SrZnCo2F8 (space group P2/m, no. 10) by r2SCAN+U -> hole effective mass at 5° from the normal to the ab plane 17 mₑ
Ni3GaGe3 (space group R-3) by r2SCAN -> formation energy per atom -0.2 eV atom⁻¹
TiRh2Au (space group P4/mmm, no. 123) by r2SCAN -> theoretical energy gap 0.0 eV
K2LiUSe4 (space group P2/m, no. 10) by r2SCAN+rVV10 -> U spin moment magnitude (with SOC) 1.19 μB
BiPO4 (space group Pmn2_1, no. 31) by r2SCAN shifted to the HSE06 gap with spin–orbit coupling -> refractive index extrapolated to infinite wavelength 2.02, electronic part of the relative permittivity (εel) 4.08, index of refraction at 589 nm 2.09, birefringence in the long-wavelength limit 0.008, birefringence at 589 nm 0.016, Abbe number 20
Cu(NO3)2 (space group P-1) by r2SCAN+rVV10 shifted to the HSE06 gap -> photon energy at which the direct absorption coefficient reaches 1 μm⁻¹ 3.47 eV, theoretical absorption onset energy minus bandgap 0.12 eV, photon energy at which the direct absorption coefficient reaches 10 μm⁻¹ 4.49 eV, direct optical absorption coefficient α at λ = 589 nm 0.00 per μm, limiting efficiency of a 0.5-micrometre-thick solar cell based on the direct absorption spectrum 1.2 %
Sr2CaSn9 (space group P4/mmm, no. 123) by r2SCAN -> imaginary part of the dielectric constant due to interband transitions at 0.5 eV 185, imaginary part of the dielectric constant due to interband transitions at 0.75 eV 124, imaginary part of the dielectric constant due to interband transitions at 1 eV 86, imaginary part of the dielectric constant due to interband transitions at 1.25 eV 47, imaginary part of the dielectric constant due to interband transitions at 1.5 eV 38, imaginary part of the dielectric constant due to interband transitions at 2 eV 18
C10H15NO3 (space group P2_1, no. 4) by r2SCAN with spin–orbit coupling -> r2SCAN-calculated gap including spin-orbit effects 4.90 eV
La2Zn5Pb (space group Cmcm, no. 63) by r2SCAN -> average volume of lanthanum atoms by Bader partitioning 23.6 Å³, average volume of zinc atoms by Bader partitioning 18.8 Å³, average volume of lead atoms by Bader partitioning 34.3 Å³
Rb3Ba2NpTe6 (space group C2/m, no. 12) by r2SCAN+rVV10 shifted to the HSE06 gap -> refractive index extrapolated to infinite wavelength 2.77, electronic part of the relative permittivity (εel) 7.66, index of refraction at 589 nm 2.38, birefringence in the long-wavelength limit 0.222, birefringence at 589 nm 0.807, photon energy at which the direct absorption coefficient reaches 1 μm⁻¹ 0.68 eV
Ag2In8Sn (space group P-1) by r2SCAN -> DOS at the Fermi level (SOC included) 0.42 per eV per atom
NiIr2Zn8 (space group Immm) by r2SCAN -> unscreened free-carrier plasma energy ħω_p 4.83 eV, lowest principal unscreened plasma frequency 3.26 eV, lowest plasmon energy ħω_pl 14.90 eV, plasmonic FOM (−Re ε/Im ε) at 633 nm 0.19, percentage of solar radiation absorbed by an opaque slab 39 %, luminous transmittance T_lum for a 10 nm thin film 25 %